Calculated properties

| compound | theory | remark | result |
|---|---|---|---|
| I4₁md NbP(001)/Pnma YF₃(010) stack | r²SCAN+rVV10 | this method failed a lab check: work of separation | work of separation 0.33 J/m² |
| HfC(110) (rock salt type) with a Sn(100) overlayer | r²SCAN+rVV10 | - | work of separation 2.44 J/m²; work of adhesion (at most twice the metal's surface energy) 1.19 J/m²; contact angle 0 degrees |